Simulation summary

1. tetragonal Cs2CaH2F2 (I4/mmm, no. 139): HSE06 hybrid DFT lowest optical phonon frequency at Γ (imaginary shown as negative) 50.00 1/cm
2. orthorhombic In3Ga3As2Bi4 (Pmm2, no. 25): DFT (PBEsol) (remark: metallic, and in good metals electrons carry most of the heat; the lattice part leaves out scattering by electrons, so may be too high) lowest optical phonon frequency at Γ (imaginary shown as negative) 15.75 1/cm, average lattice thermal conductivity at 300 K 1.584 W/(m·K), Tr(κL)/3 at 300 K with zero isotopic mass variance 1.587 W/(m·K)
3. Ta2WMo2C5 (P3m1): DFT (PBEsol) lowest optical phonon frequency at Γ (imaginary shown as negative) 85.68 1/cm, ρab (phonon-limited, 300 K) 26.29 μΩ-cm, e-ph resistivity at 300 K (I ∥ c) 80.65 μΩ-cm, EPC constant λ 0.629, mean free path of electrons at 300 K 4.761 nm
4. tetragonal BaCaSr4In2O2 (I4/mmm, no. 139), shear strain of +2.25% between the [001] and [100] directions: DFT (PBEsol) lowest optical phonon frequency at Γ (imaginary shown as negative) 13.01 1/cm